{"compound": "LaV3O9", "space_group": "C222_1", "method": "r2SCAN", "m_e* along a [m0]": 4.4, "electron effective mass along [010] [m0]": 5.2, "electron effective mass along c [m0]": 7.0}
{"compound": "Na3GaF6", "space_group": "P21/c", "method": "r2SCAN", "m_h at 5° to the (001) plane normal [m0]": 16}
{"compound": "Zn2BeWN4", "space_group": "Pmn2_1", "method": "r2SCAN", "electron effective mass m* [m0]": 2.10}
{"compound": "Ag2CuPuCl8", "space_group": "P-1", "method": "r2SCAN+U+rVV10", "ΔH_f [eV atom⁻¹]": -1.22}
{"compound": "BaSrPdGa", "space_group": "R3m", "method": "r2SCAN+rVV10", "worst-axis ρ_0λ [×10⁻¹⁶ Ω m²]": 26.0, "spin polarisation of the current [%]": -14}
{"compound": "Cs2OsBrCl5", "space_group": "I4mm", "system": "189Os Mössbauer effect", "method": "r2SCAN+rVV10", "Os isomer shift relative to a ¹⁸⁹Ir source [mm/s]": 1.04}
{"compound": "La3Mo4O16F", "space_group": "P-1", "method": "r2SCAN with spin–orbit coupling", "E_g (r2SCAN+SOC) [eV]": 4.00}
{"compound": "Cs2LiAcCl6", "space_group": "Fm-3m", "method": "r2SCAN with spin–orbit coupling", "spin splitting of the valence band [meV]": 0.00, "spin-splitting parameter α of the valence band [eV Å]": 0.00, "spin-orbit-induced spin splitting in the conduction band [meV]": 0.00, "conduction-band spin-splitting constant α [eV Å]": 0.00}
{"compound": "Ag5Zn2F12", "space_group": "C2/m", "method": "r2SCAN", "computed minimum vertical gap between the valence and conduction bands [eV]": 0.37}
{"compound": "LiYPtGe", "space_group": "F-43m", "method": "r2SCAN", "density-of-states mass of conduction electrons [m0]": 0.96, "effective density of states for electrons at T = 300 K [cm⁻³]": 2.4e+19, "splitting between the lowest and second-lowest conduction bands [eV]": 0.92, "m_h [m0]": 0.24, "hole DOS effective mass [m0]": 1.6, "effective valence band density of states (300 K) [cm⁻³]": 5.2e+19}
{"compound": "Ba2GaSn2", "space_group": "C2/m", "method": "r2SCAN", "mean imaginary part of the interband dielectric function from 800 to 2500 nm": 17}
{"compound": "NaMnPO4", "space_group": "Cmcm", "method": "r2SCAN+U", "density-of-states mass of conduction electrons [m0]": 0.48, "effective density of states for electrons at T = 300 K [cm⁻³]": 8.3e+18, "ΔE to next CB (same spin) [eV]": 0.85, "m_h [m0]": 6.1, "hole DOS effective mass [m0]": 13, "effective valence band density of states (300 K) [cm⁻³]": 1.1e+21}